Simulation summary

At the TASK level, interstitial H near the interface of nitrided SiO2 on 4H-SiC(11-20) (2.1 Å into the amorphous SiO2 from interface 1, bonded to 1 N at charge +1, bonded to 1 Si at charge -1) (remark: one site in one model; shallow levels aren't counted; its depth differs with its charge) shows a stable charge with the Fermi level at the VBM of 4H-SiC of 1 e and a stable charge with the Fermi level at the CBM of 4H-SiC of -1 e.